PBEsol on rescaled r2SCAN geometries run on NiAl (nickel monoaluminide) (Pm-3m), free-standing 1.82 nm thick (110) film, 9 atomic layers, with 8.6 F atoms/nm² adsorbed in an ordered layer on the top face, 300 K, current along [001] (remark: not checked against measurements) finished: width-normalised Sharvin conductance GSh/W = 20.7 G₀/nm, ballistic conductance per unit cross-sectional area = 0.879 ×10¹⁵ S/m², ballistic conductance per area normalized to the bulk value = 0.884, σ/σ_bulk (same constant τ) = 0.671, G_bal/G_bal,clean along the same crystal direction = 0.876
r2SCAN run on amorphous In-Ga-Zn-O (In:Ga:Zn = 1:1:4), O atom (bonded to 1 In and 3 Zn; 3.32 Å from the defect) at an O vacancy (charge +2; the missing O was bonded to 1 In, 1 Ga and 1 Zn; nearest metals In at 2.3 Å, Zn at 2.5 Å, Ga at 2.7 Å, In at 3.4 Å and In at 3.5 Å) (remark: not checked against measurements; a learned potential made the glass; without the cell's charged background, about 0.2 eV higher per unit of positive charge; with the core hole its sign may differ) finished: O 1s binding energy shift without final-state effects, relative to the O average in the defect-free film = 0.41 eV, defect-induced initial-state shift in the O 1s binding energy of the same atom = 0.28 eV
r2SCAN ΔSCF on r2SCAN+rVV10 geometries run on bare Pnma-NiSi(010) (shortest cell edge along b), surface Si atom (bonded to 4 Ni and Si, and to Cl of the adsorbate; 0.1 Å above the adsorbate-free surface's top heavy atom; one of 2 alike) beside reacted SnCl4 (split into Cl2Sn (on Ni and Si) and 2 × Cl (on Si)), coverage 0.89 per nm² (remark: its lab check passed, but had no case like this; the thin slab distorts; the surface is metastable, as it has a lower form; other products may be lower) finished: Si 2p3/2 binding energy (referenced to the Fermi level, calibrated to one measured line) = 99.84 eV, silicon 2p3/2 core-electron binding energy shift (ΔCEBE) from the same level in the substrate = 0.27 eV, initial-state term of ΔEB(Si 2p3/2) relative to the substrate line = 0.18 eV, final-state contribution to the Si 2p3/2 core-level shift relative to the substrate peak = 0.09 eV
HISS run on wurtzite gallium mononitride (P6₃mc), W in an interstitial position (Wᵢ), net spin 2 μB at charge +2 and 1 μB at charge +1, in a metastable form at charge +1 (remark: such barriers missed their lab check, and real ones can be far lower) finished: activation barrier for capture of an electron at charge +2, Marcus model = 0.00 eV
r2SCAN run on Co at the coincidence interface of Cu(111) with Ti(0001), one solute atom per 0.66 nm², matched at 4:3 surface cells, rotated by 30°, Ti strained by -0.6% and -0.6% (remark: not checked against measurements; an idealized interface, with no sites tried inside the Ti; the conductor would break within itself first) finished: solute segregation energy to the free Cu fracture surface relative to a substitutional site in bulk Cu (negative if bound) = 0.01 eV
ωB97M-V//ωB97X-D3(BJ) run on loss of F⁺ from gas-phase VOF₂⁺ leaving neutral VOF (remark: not checked against measurements) finished: 0 K dissociation energy = 12.39 eV
ωB97M-V/C-PCM//B3LYP-D4 run on solution-phase reaction NH₃ + SiF(OH)₂(OSiH₃) → SiF(OH)₂(NH₂) + SiH₃(OH) (solvent: water), undissociated molecules at 1 mol/L in pure water, no explicit solvent (remark: checked against only a few measurements) finished: reaction free energy at 25 °C = 50.4 kJ mol⁻¹
r2SCAN run on amorphous In-Ga-Zn oxide (In:Ga:Zn = 1:1:2), Ga atom (bonded to 4 O; 3.69 Å from the defect) at an O vacancy (charge 0; the missing O was bonded to 2 Ga and 1 Zn; nearest metals Ga at 1.6 Å, Ga at 1.6 Å, Zn at 2.4 Å, Zn at 3.2 Å and Zn at 3.6 Å) (remark: such values missed their lab check; a learned potential made the glass) finished: ⁷¹Ga quadrupolar coupling constant C_Q = 11.9 MHz, asymmetry parameter of the nuclear quadrupole interaction = 0.32